Calculated properties

When Ti3F6Br2Cl4 (#12) is calculated with PET-MAD-S 1.6+D3(BJ) (machine-learned potential), the formation energy per atom is -2.66 eV/atom.
We ran PBE+D3(BJ) on a sheet of HfSn2S5Se (Cm) (1 layer) and found that its formation energy per atom is -0.78 eV/atom.
When WSiC2 (#160) is calculated with LDA (remark: doubtful: it includes the strain energy of another functional's geometry), the formation energy per atom is 0.32 eV/atom.
When an isolated sheet of ZrSn3Se8 (#164) (layer number N = 1) is calculated with LAK (remark: doubtful: it includes the strain energy of another functional's geometry), the formation energy per atom is -0.54 eV/atom.
When ordered Sn2.5Ge0.5C2 (#82) is calculated with PBE, the formation energy per atom is 0.73 eV/atom.
We ran LDA on a sheet of WMoS2Se2 (Cm) (1 layer) (remark: doubtful: it includes the strain energy of another functional's geometry) and found that its formation energy per atom is -0.81 eV/atom.
When TaNbSe8 (P422) is calculated with r²SCAN (remark: doubtful: it includes the strain energy of another functional's geometry), the formation energy per atom is -0.57 eV/atom.
When AuInSn (#12) is calculated with LDA (remark: doubtful: it includes the strain energy of another functional's geometry), the formation energy per atom is -0.11 eV/atom.
When ordered Cd0.5Hg0.5S (#156) is calculated with PBE, the formation energy per atom is -0.41 eV/atom.
We ran PET-OMat-S (machine-learned potential) on Ni3Zn2Sn2 (C2/m) and found that its formation energy per atom is -0.14 eV/atom.
When ZrTaW2Si8 (C222) is calculated with PBEsol, the formation energy per atom is -0.45 eV/atom.
When beta-TaNO (P21/c) is calculated with AM05 (remark: doubtful: it includes the strain energy of another functional's geometry), the formation energy per atom is -2.11 eV/atom.
We ran r²SCAN+rVV10 on a sheet of CrSiTe3 (R-3) (1 layer) and found that its formation energy per atom is -0.26 eV/atom.
We ran r²SCAN+D3(BJ)-ATM on KLaZrSnO6 (#139) and found that its formation energy per atom is -2.99 eV/atom.
We ran PBE on KNaTaNbO6 (#216) and found that its formation energy per atom is -2.60 eV/atom.
We ran PET-OMat-S (machine-learned potential) on an isolated sheet of SnPtS2TeSe and found that its formation energy per atom is -0.30 eV/atom.